The etch step (*O)3Si(OH) + HF(g) → (*O)3SiF + H2O(g) (HF replacing OH, with a neighbouring group of the surface as the proton's relay) on α-cristobalite SiO2(101) with 4.9 single silanols per nm² (1.63 nm² cell) was studied in RPBE//r²SCAN+rVV10 (remark: r2SCAN+rVV10 missed its lab check on barriers), where its barrier height measured from the adsorbed state equals 2.16 eV, its TS energy relative to separated reactants equals 1.76 eV and its barrier for the reverse step, starting from the adsorbed products equals 2.12 eV.
Within r²SCAN, a self-trapped hole center in the peroxide configuration (q = +2) in amorphous In-Ga-Zn oxide (5:1:6 cation ratio) (on atoms within a few Å of an O site at the top of the valence band, originally bonded to Zn at 1.96 Å, Zn at 1.98 Å, Zn at 2.00 Å, In at 2.15 Å) (remark: a learned potential made the glass; not checked against measurements, and a related check on crystals missed; a single hole may be bound too weakly; one site in one model; includes a lasting rearrangement of the glass; a lower form of another sort isn't counted) is found to have a (+2/+1) charge transition level below the CBM of 0.87 eV and a (+2/+1) charge transition level above the VBM of 0.25 eV.
the reaction SiCl3CH3* → CH3* + SiCl3* on Cu(111) was studied in r²SCAN+rVV10//rev-vdW-DF2 (remark: not checked against measurements), where its reaction energy relative to isolated adsorbed species, without coadsorbate interactions equals 0.22 eV.
Within a collision-limit estimate on r²SCAN-D4//PBE0-D3(BJ), the gas-phase reaction AlBr3(NHMe2) → AlBr3 + HNMe2 (remark: not checked against measurements) is found to have an upper-bound log10 k(p→∞) at 200 °C, with k in s⁻¹ of -0.4, an upper-bound log10 k(p→∞) at 300 °C, with k in s⁻¹ of 2.9 and an upper-bound log10 k(p→∞) at 400 °C, with k in s⁻¹ of 5.3.
A freestanding 1.24-nm-thick (100)-oriented thin film of cobalt disilicide (CoSi2) [Fm-3m, #225] (9 atomic layers, both faces Si-terminated, with 7.1 N atoms/nm² adsorbed in an ordered layer on the top face, 300 K, current along [011]) was studied in r²SCAN (remark: not checked against measurements), where its ballistic conductance per unit width at E − E_F = -0.2 eV equals 9.67 G₀/nm, its ballistic conductance per unit width at E − E_F = -0.1 eV equals 9.41 G₀/nm, its ballistic conductance per unit width at E − E_F = +0.1 eV equals 8.58 G₀/nm and its ballistic conductance per unit width at E − E_F = +0.2 eV equals 8.96 G₀/nm.
Ti(i) in monoclinic hafnium(IV) oxide [P21/c, #14] (charge +1, spin 1/2, about Ci symmetry, nucleus: Hf with 7 O at 2.03 to 2.25 Å, 4.95 Å from the atom with the most spin, mean of 2 alike) was studied in DD-PBE0 on HSE06 geometries (remark: hardly checked against measurements for such a metal; the isotropic part lacks core polarization), where its isotropic hyperfine coupling constant of ¹⁷⁷Hf equals 4.14 MHz and its ¹⁷⁷Hf dipolar HFC A_dip (A∥ = A_iso + 2A_dip) equals 0.35 MHz.
the gas-phase DEA reaction CBr3I + e⁻ → CBr3⁻ + I was studied in r²SCAN-D4//ωB97X-D3(BJ) (remark: not checked against measurements), where its reaction threshold energy from thermochemistry at 0 K equals -0.83 eV.
An ordered monolayer of the carboxylic acid C11H5F17O2 (R-COOH → RCOO* + H*, R = 1H,1H,2H,2H-perfluorodecyl, H* on a surface anion) on pristine (111) face of Cu2O (1.61 molecules per nm², 1 per cell) was studied in rev-vdW-DF2 (remark: this kind of calculation missed its lab check; a non-stoichiometric surface may be more stable; protons moved, so the layer isn't quite the equation's product; includes a rearrangement of the surface; the reference surface relaxed to a lower form), where its molecular layer thickness, taken as the vertical distance from the uncoated surface's top atom to the layer's top atom, H not counted equals 8.4 Å.
An O atom (bonded to 2 In, 1 Ga and 1 Zn at 1.87 to 2.63 Å) in amorphous In-Ga-Zn oxide (In:Ga:Zn = 2:1:1) (defect-free, quenched sample 4) was studied in r²SCAN (remark: such values missed their lab check; a learned potential made the glass; the sign means little, as η is near 1), where its ¹⁷O QCC (C_Q) equals 3.88 MHz and its asymmetry parameter η of the electric field gradient tensor equals 0.94.
Within PBEsol on HSE06 geometries, Te on Si's site next to a vacancy of Si in diamond cubic Si [Fd-3m] (charge +1, spin 1/2, about Cs symmetry, nucleus: Si with 3 Si at 2.35 to 2.48 Å, 3.7 Å from the atom with the most spin, mean of 2 alike) (remark: the isotropic part lacks core polarization) is found to have an isotropic hyperfine constant a(²⁹Si) of -32.9 MHz and a b(²⁹Si) (A∥ = a + 2b) of -2.47 MHz.
F(O) in beta-gallium sesquioxide [C2/m, #12] (charge +1, on the O site with 3 Ga at 1.84 to 1.94 Å, atom: O with 4 Ga at 1.90 to 2.06 Å, 2.7 Å from the defect) was studied in r²SCAN ΔSCF (remark: such values missed their lab check), where its oxygen 1s core-electron binding energy minus its value at the same site in the defect-free lattice equals 0.65 eV, its O 1s core-level binding energy shift relative to the average over O sites in the perfect crystal equals 0.75 eV, its initial-state contribution to the O 1s core-level shift relative to the same site in the perfect crystal equals 0.67 eV and its final-state contribution to the O 1s core-level shift relative to the same site in the perfect crystal equals -0.02 eV.
the gas-phase dissociative ionization e⁻ + AlBr3(py) → AlBr3⁺ + pyridine + 2 e⁻ (py: pyridine) was studied in r²SCAN-D4//ωB97X-D3(BJ) (remark: not checked against measurements), where its reaction threshold energy from thermochemistry at 0 K equals 11.95 eV.